crystal; functional; log10 of the forward rate constant in s⁻¹ (200 °C, per site at unit coverages); log10 of the forward rate constant in s⁻¹ (300 °C, per site at unit coverages); log10 of the forward rate constant in s⁻¹ (400 °C, per site at unit coverages); log10 of the backward rate constant in s⁻¹ (300 °C, per site at unit coverages)
cyclo[CH(O)CH2CH2CHCHCH2CH2CH]* + O* → cyclo[CCH(O)CH2CH2CHCHCH2CH2]* + OH* on Rh(100); harmonic transition-state theory on RPBE//rev-vdW-DF2; 5.0; 6.4; 7.4; 0.4